Calculated properties

Compound  Symmetry  Case  Method  Remark  Result  measured
ruthenium monoboride (RuB)  Immm  (010) face, t_film = 4.9 Å  hybrid DFT (HSE06)  doubtful: it includes the strain energy of another functional's geometry  γ_surf 3.46 J/m^2  -
AgNCO  P21/m  Ru substituting for Ag, 1 in 8  r2SCAN+rVV10  -  energy of substitution 2.48 eV  -
Ca2RhAl3  R-3m  neutral Al vacancy, 24-atom cell  DFT (r2SCAN)  -  average outward breathing displacement of the defect's nearest neighbours 0.070 Å; displacement d_max of the most displaced host atom 0.191 Å  -
Pd-Au-Bi compound Pd5Au4Bi  P4/mmm  -  MS-B86bl  doubtful: it includes the strain energy of another functional's geometry  heat of formation -0.11 eV atom⁻¹  -
Ba9In4N (barium indium nitride)  P-1  Va_Ba⁰ defect (3-fold site), supercell of 28 atoms  r2SCAN+SOC  -  D(E) averaged from about 0.4 eV below to about 0.4 eV above EF 1.000 states/eV per atom  -
Mg-Ag-Ga compound MgAg3Ga3  R-3  -  DFT-PBEsol  -  heat of formation -0.07 eV atom⁻¹  -
SnCoGe (tin cobalt germanide)  F-43m  (110) face, t_film = 6.2 Å  DFT (r2SCAN)  -  γ_surf 1.02 J/m^2  -
Mn-Fe-Co compound Mn2Fe2Co  R3m  -  DFT-PBEsol  -  heat of formation 0.04 eV atom⁻¹  -
Y3PSb2  I4/mmm  (110) face, t_film = 11.9 Å  DFT (r2SCAN)  -  D(E) averaged from about 0.2 eV below to about 0.2 eV above EF 0.078 states/eV per atom  -
In3Y3Se2S4  P1  -  DFT (r2SCAN)  doubtful: this method may have relaxed the cell to another structure than the given one  cell volume per atom 28.2 A^3/atom  -
copper(II) tantalate (CuTa2O6)  Imm2  (100) face, t_film = 5.7 Å  HSEsol  -  calculated band gap 2.69 eV  bulk CuTa2O6 (phase not stated): band gap = 2.4 eV
Mn2AuC (manganese gold carbide)  R-3m  (11-20) face, t_film = 8.6 Å  hybrid DFT (HSE06)  -  calculated band gap 0.00 eV  -
RbAgO2 (rubidium silver oxide)  Cmcm  P_O defect, 1/16 substitution  DFT-PBEsol  -  total magnetic moment per cell 1 μ_B; largest single-site spin moment (m_max) 0.404 μ_B  -
hafnium trisulfide (HfS3)  P21/m  In_S defect (site 1 of 3), 4.17% In doping  RS-DDH  doubtful: the step to a band edge, which was taken from another method's bands, may not hold here  calculated gap between the highest occupied and lowest unoccupied levels 0.000 eV  -
Tl2HSBr  -  (100)-oriented film, thickness t ≈ 12 Å (ordered-cell indices), Cs substitution at the outermost Tl sites  hybrid DFT (HSE06)  -  valence band maximum below the vacuum level 4.59 eV  -
Mg-In compound Mg5In  C2/m  Zn_Mg defect (site 3 of 3), 1/45 substitution  PET-MAD-S 1.6 (machine-learned potential)  -  energy of substitution 0.09 eV  -